Computed values

Hf2SeSTe2 (space group C2/m) by HSE06+D3(BJ) (remark: doubtful: it includes the strain energy of another functional's geometry) => ΔE$_{mix}$ vs. P2/m HfSTe and P2/m HfSeTe 3.418 meV atom⁻¹